Calculated properties

With optB88-vdW//r2SCAN+rVV10, we obtain for the reaction MoO2Cl2 → MoO2Cl2* (between the inhibitors) at a full inhibitor layer of butanoic acid (bound by nPrCOOH → C4H7O2* + ½ H2; 5.6 per nm²), less one molecule per cell, on clean (100) surface of TiN (simulation cell cross-section 1.78 nm²) (remark: not checked against measurements; the top may be a constrained point on the way into the layer) a transition-state energy (relative to the separated reactants) of -0.66 eV.
Calculations on the reaction [C4H9S]* + HfCl4 → Cl* + [C4H9S]HfCl3 at a full inhibitor layer of butanethiol (bound by BuSH → C4H9S* + ½ H2; 5.7 per nm²) on Ru(0001) with a (2×2) overlayer of 0.25 ML O in hcp hollow sites (simulation cell cross-section 1.76 nm²) with optB88-vdW//r2SCAN+rVV10 (remark: not checked against measurements; from a constrained structure, not a true saddle; the top may be a constrained point on the way into the layer) yield a transition-state energy (relative to the separated reactants) of 2.24 eV.
With rev-vdW-DF2//r2SCAN+rVV10, we obtain for the reaction [C6H12BO2]* + MoO2Cl2 → Cl* + [C6H12BO2]MoO2Cl* at a full inhibitor layer of pinacolborane (bound by HBpin → BC6H12O2* + ½ H2; 2.6 per nm²) on bare (110) face of molybdenum (simulation cell cross-section 1.54 nm²) (remark: not checked against measurements; the top may be a constrained point on the way into the layer) a transition-state energy (relative to the separated reactants) of 0.46 eV.
Calculations on the reaction O-H* + Si(NCO)4 → O-Si(NCO)3* + HNCO at a full inhibitor layer of (dimethylamino)trimethylsilane (bound by SiMe3(NMe2) + H* → SiC3H9* + C2H7N; 2.8 per nm²) on amorphous SiO2 surface bearing 4.1 OH groups per nm² (simulation cell cross-section 1.45 nm²) with HSE06-D3(BJ)//r2SCAN+rVV10 (remark: not checked against measurements; one patch of a glass that a learned potential made; the slab has a lower form) yield a transition-state energy (relative to the separated reactants) of 2.09 eV, an activation barrier (from the adsorbed state) of 2.86 eV, a shift of the transition-state energy by the inhibitor (inhibited less uninhibited surface, each at its best site) of 1.84 eV, a reaction energy (from the separated reactants to the adsorbed products) of 0.08 eV and a reaction energy (from the separated reactants to the separated products) of 0.40 eV.
With rev-vdW-DF2//r2SCAN+rVV10, we obtain for the reaction HfI4 → HfI3* + I* at a full inhibitor layer of butanethiol (bound by BuSH → C4H9S* + ½ H2; 6.1 per nm²) on bare (110) face of tungsten (simulation cell cross-section 1.48 nm²) (remark: not checked against measurements; from a constrained structure, not a true saddle; the inhibitors move aside, over an unknown barrier) a transition-state energy (relative to the separated reactants) of 4.04 eV, an activation barrier (from the adsorbed state) of 4.45 eV and a shift of the transition-state energy by the inhibitor (inhibited less uninhibited surface, each at its best site) of 8.74 eV.
With r2SCAN+rVV10, we obtain for the reaction Ru(EtCp)(dmpd) → C14H19Ru* + H* (by C-H scission; Ru(EtCp)(dmpd) = (2,4-dimethylpentadienyl)(ethylcyclopentadienyl)ruthenium) at a full inhibitor layer of 3-hexyne (bound by hexyne → C6H9* + ½ H2; 2.7 per nm²), less one molecule per cell, on bare (111) face of copper (simulation cell cross-section 1.48 nm²) (remark: not checked against measurements; an unconfirmed saddle; the inhibitors move aside, over an unknown barrier) a transition-state energy (relative to the separated reactants) of 0.66 eV, an activation barrier (from the adsorbed state) of 1.60 eV and a shift of the transition-state energy by the inhibitor (inhibited less uninhibited surface, each at its best site) of 0.73 eV.
Calculations on the reaction [C9H21NO3Si]H* + Ru(EtCp)2 → [C9H21NO3Si]Ru(EtCp)* + EtCpH (Ru(EtCp)2 = bis(ethylcyclopentadienyl)ruthenium) at a full inhibitor layer of (3-aminopropyl)triethoxysilane (bound by APTES → SiC9H22NO3* + H*; 1.7 per nm²) on a-Si3N4 with an areal density of 4.3 per nm² for NH2 and 4.3 per nm² for NH (simulation cell cross-section 1.16 nm²) with HSE06-D3(BJ)//r2SCAN+rVV10 (remark: not checked against measurements; a spectator ligand has slipped on or left its metal; an unconfirmed saddle; its edge-sharing tetrahedra may be unusually reactive; one patch of a glass that a learned potential made; the reference layer relaxed to a lower form; the slab has a lower form) yield a transition-state energy (relative to the separated reactants) of 3.05 eV and an activation barrier (from the adsorbed state) of 3.96 eV.
With rev-vdW-DF2//r2SCAN+rVV10, we obtain for the reaction O-H* + HfCl4 → O-HfCl3* + HCl at a full inhibitor layer of bis(dimethylamino)dimethylsilane (bound by SiMe2(NMe2)2 + H* → SiC4H12N* + C2H7N; 1.4 per nm²), less one molecule per cell, on Cu native-oxide surrogate, Cu2O(100) with 5.6 bridging OH per square nanometer (simulation cell cross-section 1.43 nm²) (remark: not checked against measurements; from a constrained structure, not a true saddle; the true top may be higher) a transition-state energy (relative to the separated reactants) of -0.83 eV, an activation barrier (from the adsorbed state) of 0.60 eV and a shift of the transition-state energy by the inhibitor (inhibited less uninhibited surface, each at its best site) of -0.32 eV.
With HSE06-D3(BJ)//r2SCAN+rVV10, we obtain for the reaction [C4H9S]* + MoO2Cl2 → Cl* + [C4H9S]MoO2Cl at a full inhibitor layer of butanethiol (bound by BuSH + F* → C4H9S* + HF; 4.2 per nm²) on HfO2 (amorphous, 6.7 surface F per nm²) (simulation cell cross-section 1.19 nm²) (remark: not checked against measurements; an unconfirmed saddle; one patch of a glass that a learned potential made; the slab has a lower form) a transition-state energy (relative to the separated reactants) of -0.94 eV and an activation barrier (from the adsorbed state) of 0.26 eV.
With r2SCAN+rVV10, we obtain for the reaction O-H* + Hf(NMe2)4 → O-Hf(NMe2)3* + HNMe2 (Hf(NMe2)4 = tetrakis(dimethylamido)hafnium) at a full inhibitor layer of 3-hexyne (bound by hexyne + H* → C6H11*; 2.7 per nm²), less one molecule per cell, on amorphous MoO3 with 4.1 × 10¹⁴ OH/cm² (model of Mo native oxide) (simulation cell cross-section 1.46 nm²) (remark: not checked against measurements; a surface atom is drawn up, over an unknown barrier; from a constrained structure, not a true saddle; one patch of a glass that a learned potential made) a transition-state energy (relative to the separated reactants) of -1.28 eV.
With optB88-vdW//r2SCAN+rVV10, we obtain for the reaction Ru(tmm)(CO)3 → Ru(tmm)(CO)2* + CO (Ru(tmm)(CO)3 = tricarbonyl(trimethylenemethane)ruthenium) at a full inhibitor layer of (dimethylamino)trimethylsilane (bound by SiMe3(NMe2) → SiMe3(NMe2)*; 0.9 per nm²) on Al2O3 (amorphous, 7.2 surface F per nm²) (simulation cell cross-section 1.11 nm²) (remark: not checked against measurements; one patch of a glass that a learned potential made; the slab has a lower form) a transition-state energy (relative to the separated reactants) of 0.66 eV, an activation barrier (from the adsorbed state) of 1.75 eV, a shift of the transition-state energy by the inhibitor (inhibited less uninhibited surface, each at its best site) of 0.29 eV, a reaction energy (from the separated reactants to the adsorbed products) of 0.57 eV and a reaction energy (from the separated reactants to the separated products) of 0.83 eV.
Calculations on the reaction MoOCl3* + H2 → MoHCl3(OH)* on a-WO3 (4.1 OH nm⁻²), modelling the native oxide of tungsten, bearing the surface product of O-H* + MoOCl4 → O-MoOCl3* + HCl (simulation cell cross-section 1.46 nm²) with ωB97M-V//r2SCAN+rVV10 (remark: not checked against measurements; one patch of a glass that a learned potential made; the precursor's own reaction is doubtful) yield a transition-state energy (relative to the separated reactants) of 2.19 eV and a reaction energy (from the separated reactants to the adsorbed products) of 0.31 eV.